DFT results

| compound | symmetry | method | result | experimental value |
|---|---|---|---|---|
| K3ReClF6 | P4/mbm | r2SCAN shifted to the HSE06 gap | ordinary-ray index of refraction at a wavelength of 589 nm 1.52; n_c(589 nm) 1.53 | - |
| bismuth selenide (BiSe2) | P1 | r2SCAN shifted to the HSE06 gap with spin–orbit coupling | refractive index for 589 nm light polarised at an angle of 3° to the a-axis 4.01; principal refractive index at 589 nm (axis inclined 26° to c) 4.27; index of refraction at 589 nm along a principal axis tilted 43° from b 4.95 | - |
| epsilon-FeO(OH) | Pmn21 | r2SCAN+U shifted to the HSE06 gap | refractive index n_a at 589 nm 2.23; n_b(589 nm) 2.20; n_c(589 nm) 2.30 | FeO(OH) (goethite, Pnma): refractive index = 2.393 (at 589 nm), refractive index = 2.4 (at 589 nm) |
| Na6SbP | P-6m2 | r2SCAN+rVV10 shifted to the HSE06 gap | ordinary-ray index of refraction at a wavelength of 589 nm 3.12; n_c(589 nm) 3.29 | - |
| rubidium lithium magnesium bromide (RbLiMgBr4) | P2_1/m | r2SCAN+rVV10 shifted to the HSE06 gap | n_b(589 nm) 1.72; principal refractive index at 589 nm (axis inclined 18° to c) 1.72; refractive index for 589 nm light polarised at an angle of 32° to the a-axis 1.74 | - |
| Al(H2PO2)3 | C2/c | r2SCAN shifted to the HSE06 gap | principal refractive index at 589 nm (axis inclined 32° to c) 1.59; n_b(589 nm) 1.60; refractive index for 589 nm light polarised at an angle of 52° to the a-axis 1.62 | - |
| K2BiSbS4 | P2/m | r2SCAN shifted to the HSE06 gap with spin–orbit coupling | index of refraction at 589 nm for light polarized perpendicular to the ab-plane 3.05; n_b(589 nm) 3.71; refractive index n_a at 589 nm 3.75 | - |
| sodium gold thorium telluride (Na2Au2ThTe4) | C2/m | r2SCAN+rVV10 shifted to the HSE06 gap | n_b(589 nm) 3.59; refractive index for 589 nm light polarised at an angle of 28° to the a-axis 3.66; principal refractive index at 589 nm (axis inclined 51° to c) 3.78 | - |